{"compound": "AuBe", "space_group": "P213", "system": "(201) surface", "method": "r2SCAN", "surface formation energy [J m⁻²]": 1.30}
{"compound": "Ti₄As₃(611) surface", "space_group": "#220", "method": "r2SCAN", "surface formation energy [J m⁻²]": 1.35}
{"compound": "half-Heusler MgAuSn", "space_group": "F-43m", "system": "(331) surface", "method": "r2SCAN+rVV10", "surface formation energy [J m⁻²]": 1.08}
{"compound": "Zr₃As(001) surface", "space_group": "#86", "method": "r2SCAN+rVV10", "surface formation energy [J m⁻²]": 1.98}